First-principles data

Formula; Symmetry; Case; Functional; Remark; Result
Mg3V2O8; Cmce; Ge substituting for V, 1 in 4; N12; -; energy of substitution 4.08 eV
ZrNb3CN3; P3m1; (11-20) surface, 6.1 Å film; HSE; -; WF 3.88 eV
Mg7CuO8; P4/mmm, no. 123; neutral Mg-site vacancy (site 1 of 4), 32-atom cell; GGA-PBEsol; doubtful: a missing or small moment may come from starting with too little spin, or none; average DOS within approximately ±0.4 eV of the Fermi level 0.066 states/eV per atom
ordered HfSn0.5Ge0.5O4; Pm, no. 6; Ga replacing Sn, 1 in 4; r²SCAN; -; energy of substitution 1.64 eV
CoIn5(100) surface; I4/mcm, no. 140; 3.5 Å film; HSE; -; calculated band-gap energy 0.00 eV
TaW2B6; R-3m, no. 166; -; HSE; -; average DOS within approximately ±0.4 eV of the Fermi level 0.251 states/eV per atom
Ba2Cu2CoO2SeS; Cmmm, no. 65; -; HSE; doubtful: it includes the strain energy of another functional's geometry; ΔH_f -1.51 eV/atom
Hf5Ga2C3; C2/m, no. 12; P replacing C (site 2 of 2), 1 in 9; r²SCAN; -; average DOS within approximately ±0.4 eV of the Fermi level 0.259 states/eV per atom
LaAu2ZnGa2(11-20) surface; P-3m1, no. 164; 8.8 Å film; r2SCAN+D3(BJ)-ATM; -; WF 3.98 eV
TiCr2Mn; F-43m, no. 216; vanadium replacing Cr (next to 4 Cr and 4 Ti), 1 in 16; GGA-PBEsol; -; average DOS within approximately ±0.4 eV of the Fermi level 0.761 states/eV per atom
cubic Laves phase TaCo2; -; Ru replacing Co, 1 in 16; PBEsol+DMFT; -; "largest local d moment surviving at long times in the paramagnet 0.296 Bohr magnetons; largest instantaneous d-shell magnetic moment 1.521 Bohr magnetons"
Pt2Al3; P-3m1, no. 164; In replacing Al (6-fold site), 1 in 27; SCAN; doubtful: it includes the strain energy of another functional's geometry; energy of substitution 1.81 eV
In5AlP2As4; P3m1, no. 156; -; OFR2; -; "calculated maximum gap around the Fermi energy 0.276 eV; calculated E_gap (HOMO-LUMO) 0.276 eV"
CrTi3C2N2; P4mm, no. 99; -; TM; -; "average DOS within approximately ±0.4 eV of the Fermi level 0.239 states/eV per atom; largest atomic spin magnetic moment 2.210 Bohr magnetons"
MnRuNiAl(110) surface; F-43m, no. 216; 6.2 Å film; GGA-PBEsol; -; magnetization M 0.84 Bohr magnetons per atom
BaMn2PAs(100) surface; I4mm, no. 107; 7.6 Å film; HSE; -; calculated band-gap energy 0.00 eV
Ti4SnTe8; R-3m; neutral Ti vacancy (site 2 of 2), 26-atom cell, from the pure elements; r²SCAN; doubtful; defect formation enthalpy ΔH_f 2.98 eV
Mg3ScZr2; C2/m; -; r²SCAN; -; "a-axis length 19.98 Å; cell parameter along the b axis 3.162 Å; unit-cell parameter c 10.14 Å"
MgV2O2F8; C2/m, no. 12; atomically thin sheet, 2 layers; HISS; -; ionisation energy 11.97 eV
K5CuSb2; R-3m, no. 166; Zn replacing Cu, 1 in 4; SevenNet-0 (machine-learned potential); -; energy of substitution -0.37 eV
Ga2SSe2; Cm; -; HSE; -; ΔH_f -0.71 eV/atom
CuNiO2(100) surface; C2/m, no. 12; 4.8 Å film; r2SCAN+rVV10; doubtful; magnetization M 0.25 Bohr magnetons per atom
Ca2MgTe3; Immm, no. 71; -; SevenNet-0 (machine-learned potential); -; ΔH_f -1.37 eV/atom
Y2PtSi(010) surface; Amm2, no. 38; 5.9 Å film; r²SCAN; -; "average nearest-neighbor distance ⟨d_NN⟩ 2.703 Å; separation of the film's two opposite outermost atomic planes 4.285 Å; closest atom–atom distance 2.401 Å"